Simulation summary

Calculations on an O atom (of a hydroxyl; neighbours In at 2.17 Å (which has 5 O), Zn at 2.25 Å (5 O), In at 2.37 Å (5 O); H at 0.973 Å; 0.97 Å from the defect) at an O vacancy holding two H (charge +2; as one H on metal and a hydroxyl; the missing O was bonded to 1 In and 2 Zn; nearest metals Zn at 1.9 Å, Zn at 2.0 Å, In at 2.2 Å, Zn at 2.7 Å and Zn at 3.1 Å) in amorphous In-Ga-Zn oxide (In:Ga:Zn = 5:1:6) with r2SCAN (remark: not checked against measurements; a learned potential made the glass; without the cell's charged background, about 0.2 eV higher per unit of positive charge; with the core hole its sign may differ) yield an initial-state O 1s core-level binding energy shift relative to the O average in the defect-free film of 0.67 eV and an initial-state O 1s core-level binding energy shift relative to the same atom in the defect-free structure of 1.01 eV.
With r2SCAN, we obtain for an O atom (bonded to 3 In and 1 Zn; 2.99 Å from the defect) at an O vacancy holding two H (charge 0; as two H on metals; the missing O was bonded to 3 In and 1 Zn; nearest metals Zn at 1.9 Å, In at 2.1 Å, In at 2.2 Å, In at 2.8 Å and In at 3.0 Å) in amorphous In-Zn oxide (In:Zn = 1:1) (remark: not checked against measurements; a learned potential made the glass; with the core hole its sign may differ) an initial-state O 1s core-level binding energy shift relative to the O average in the defect-free film of 0.41 eV and an initial-state O 1s core-level binding energy shift relative to the same atom in the defect-free structure of 0.16 eV.
Calculations on an O atom (bonded to 3 In; to 4 In without the defect; 3.41 Å from the defect) at an O vacancy (charge 0; the missing O was bonded to 1 In and 2 Ga; nearest metals Ga at 1.6 Å, In at 1.7 Å, Ga at 2.8 Å, Ga at 3.2 Å and Ga at 3.6 Å) in amorphous In-Ga-Zn oxide (In:Ga:Zn = 2:3:1) with r2SCAN (remark: not checked against measurements; a learned potential made the glass; includes a lasting rearrangement of the glass; with the core hole its sign may differ) yield an initial-state O 1s core-level binding energy shift relative to the O average in the defect-free film of -0.37 eV and an initial-state O 1s core-level binding energy shift relative to the same atom in the defect-free structure of -0.43 eV.
With r2SCAN, we obtain for an O atom (bonded to 1 In and 2 Ga; 2.78 Å from the defect) at an O vacancy (charge 0; the missing O was bonded to 1 In and 2 Ga; nearest metals Ga at 1.4 Å, In at 1.7 Å, Ga at 2.6 Å, Ga at 3.5 Å and Ga at 3.5 Å) in amorphous In-Ga-O with In:Ga = 1:5 (remark: not checked against measurements; a learned potential made the glass; includes a lasting rearrangement of the glass; with the core hole its sign may differ) an initial-state O 1s core-level binding energy shift relative to the O average in the defect-free film of 0.58 eV and an initial-state O 1s core-level binding energy shift relative to the same atom in the defect-free structure of 0.44 eV.